Simulation summary

compound	space group	functional	result
BaSrGaAl	Amm2	r2SCAN	electron occupation of the 3p subshell per aluminum atom 2.8; aluminum 3p band centre (filled states only, Fermi level at zero) -1.51 eV
CaMgGa	Pmmn	r2SCAN	electron occupation of the 4s subshell per gallium atom 1.7; gallium 4s band centre (filled states only, Fermi level at zero) -5.90 eV; electron occupation of the 4p subshell per gallium atom 3.5; gallium 4p band centre (filled states only, Fermi level at zero) -1.49 eV
Sc3PtGa2	P4/mmm	r2SCAN	electron occupation of the 4p subshell per gallium atom 2.4; gallium 4p band centre (filled states only, Fermi level at zero) -2.75 eV
C7H8O3S	P2_12_12_1	r2SCAN+rVV10	electron occupation of the 3p subshell per sulfur atom 3.8; occupied S 3p band center relative to the valence band maximum -3.63 eV
CrCo3Ni	P-1	r2SCAN	electron occupation of the 3d subshell per chromium atom 5.1; chromium 3d band centre (filled states only, Fermi level at zero) -2.81 eV; electron occupation of the 3d subshell per cobalt atom 7.8; cobalt 3d band centre (filled states only, Fermi level at zero) -2.77 eV; electron occupation of the 3d subshell per nickel atom 8.8; nickel 3d band centre (filled states only, Fermi level at zero) -2.41 eV
TiRhPdIn	I-4m2	r2SCAN	electron occupation of the 3d subshell per titanium atom 2.7; titanium 3d band centre (filled states only, Fermi level at zero) -2.35 eV; electron occupation of the 4d subshell per rhodium atom 8.4; rhodium 4d band centre (filled states only, Fermi level at zero) -2.84 eV; electron occupation of the 4d subshell per palladium atom 9.2; palladium 4d band centre (filled states only, Fermi level at zero) -3.94 eV
RbAg2PSe4	I-42m	r2SCAN+rVV10	electron occupation of the 4p subshell per rubidium atom 6.0; occupied Rb 4p band center relative to the valence band maximum -11.01 eV; electron occupation of the 4d subshell per silver atom 9.9; occupied Ag 4d band center relative to the valence band maximum -3.90 eV; electron occupation of the 3p subshell per phosphorus atom 2.9; electron occupation of the 4p subshell per selenium atom 4.7
alpha-S	Fddd	r2SCAN+rVV10	electron occupation of the 3p subshell per sulfur atom 4.1; occupied S 3p band center relative to the valence band maximum -3.44 eV
Cu2TiSn	P63/mmc	r2SCAN	electron occupation of the 3d subshell per copper atom 9.7; copper 3d band centre (filled states only, Fermi level at zero) -4.12 eV; electron occupation of the 3d subshell per titanium atom 3.0; titanium 3d band centre (filled states only, Fermi level at zero) -2.13 eV; electron occupation of the 5s subshell per tin atom 1.4; tin 5s band centre (filled states only, Fermi level at zero) -8.78 eV
Li4ZnTeO6	C2	r2SCAN	electron occupation of the 2p subshell per oxygen atom 5.2; occupied O 2p band center relative to the valence band maximum -2.46 eV
DyFe2B2	I4/mmm	r2SCAN	electron occupation of the 5d subshell per dysprosium atom 2.1; dysprosium 5d band centre (filled states only, Fermi level at zero) -3.40 eV; electron occupation of the 3d subshell per iron atom 6.7; iron 3d band centre (filled states only, Fermi level at zero) -2.73 eV; electron occupation of the 2p subshell per boron atom 2.6; boron 2p band centre (filled states only, Fermi level at zero) -3.20 eV
ordered Ba1.5Ca0.5Zn	P4/mmm	r2SCAN	electron occupation of the 5p subshell per barium atom 6.0; barium 5p band centre (filled states only, Fermi level at zero) -14.20 eV; electron occupation of the 3d subshell per zinc atom 10; zinc 3d band centre (filled states only, Fermi level at zero) -7.15 eV
SrCo2SbN	Cmcm	r2SCAN	electron occupation of the 3d subshell per cobalt atom 7.7; cobalt 3d band centre (filled states only, Fermi level at zero) -2.44 eV; electron occupation of the 5s subshell per antimony atom 1.7; antimony 5s band centre (filled states only, Fermi level at zero) -10.26 eV; electron occupation of the 5p subshell per antimony atom 4.1; antimony 5p band centre (filled states only, Fermi level at zero) -3.63 eV
Y7AlS5	Cmcm	r2SCAN	electron occupation of the 4d subshell per yttrium atom 2.1; electron occupation of the 3p subshell per aluminum atom 2.5; aluminum 3p band centre (filled states only, Fermi level at zero) -1.58 eV; electron occupation of the 3p subshell per sulfur atom 4.6; sulfur 3p band centre (filled states only, Fermi level at zero) -5.39 eV
Ca5Sb2As2	Cmce	r2SCAN+rVV10	electron occupation of the 5s subshell per antimony atom 1.7; occupied Sb 5s band center relative to the valence band maximum -9.34 eV; electron occupation of the 5p subshell per antimony atom 4.5; occupied Sb 5p band center relative to the valence band maximum -2.48 eV; electron occupation of the 4s subshell per arsenic atom 1.8; occupied As 4s band center relative to the valence band maximum -9.55 eV
Cu3CrTe2S2	Cmm2	r2SCAN	electron occupation of the 5p subshell per tellurium atom 4.4; tellurium 5p band centre (filled states only, Fermi level at zero) -3.00 eV; electron occupation of the 3p subshell per sulfur atom 4.7; sulfur 3p band centre (filled states only, Fermi level at zero) -4.07 eV
Sr3GeSe4	Pmm2	r2SCAN+rVV10	electron occupation of the 4s subshell per germanium atom 1.9; occupied Ge 4s band center relative to the valence band maximum -6.46 eV; electron occupation of the 4p subshell per germanium atom 1.9; electron occupation of the 4p subshell per selenium atom 5.2; occupied Se 4p band center relative to the valence band maximum -1.64 eV
KLaP4O12	P2_1	r2SCAN	electron occupation of the 3p subshell per potassium atom 6.0; occupied K 3p band center relative to the valence band maximum -10.75 eV; electron occupation of the 5d subshell per lanthanum atom 1.0; occupied La 5d band center relative to the valence band maximum -3.49 eV; electron occupation of the 4f subshell per lanthanum atom 0.2; occupied La 4f band center relative to the valence band maximum -2.22 eV
BaSrGaGeN	P21/m	r2SCAN+rVV10	electron occupation of the 5p subshell per barium atom 5.9; occupied Ba 5p band center relative to the valence band maximum -13.24 eV; electron occupation of the 4s subshell per gallium atom 1.1; occupied Ga 4s band center relative to the valence band maximum -6.90 eV; electron occupation of the 4p subshell per gallium atom 1.8; occupied Ga 4p band center relative to the valence band maximum -3.30 eV
Sr2Pt3AlSi4	P-4m2	r2SCAN	electron occupation of the 5d subshell per platinum atom 9.0; platinum 5d band centre (filled states only, Fermi level at zero) -4.12 eV; electron occupation of the 3p subshell per aluminum atom 2.2; aluminum 3p band centre (filled states only, Fermi level at zero) -4.28 eV; electron occupation of the 3p subshell per silicon atom 3.1; silicon 3p band centre (filled states only, Fermi level at zero) -3.56 eV
RbLiBi2Mo4O16	C2/c	r2SCAN	electron occupation of the 4d subshell per molybdenum atom 3.4; occupied Mo 4d band center relative to the valence band maximum -4.04 eV; electron occupation of the 2p subshell per oxygen atom 4.8; occupied O 2p band center relative to the valence band maximum -2.40 eV
LaTe3	Cmcm	r2SCAN+rVV10	electron occupation of the 5d subshell per lanthanum atom 2.0; electron occupation of the 4f subshell per lanthanum atom 0.2; lanthanum 4f band centre (filled states only, Fermi level at zero) -1.41 eV; electron occupation of the 5s subshell per tellurium atom 1.8; tellurium 5s band centre (filled states only, Fermi level at zero) -10.87 eV; electron occupation of the 5p subshell per tellurium atom 4.2
Fe3SnGe2	P6/mmm	r2SCAN	electron occupation of the 4s subshell per germanium atom 1.5; germanium 4s band centre (filled states only, Fermi level at zero) -9.31 eV; electron occupation of the 4p subshell per germanium atom 2.9; germanium 4p band centre (filled states only, Fermi level at zero) -3.98 eV
SrRh3P3	C2/m	r2SCAN	electron occupation of the 4d subshell per rhodium atom 8.3; rhodium 4d band centre (filled states only, Fermi level at zero) -3.60 eV; electron occupation of the 3p subshell per phosphorus atom 3.6; phosphorus 3p band centre (filled states only, Fermi level at zero) -4.38 eV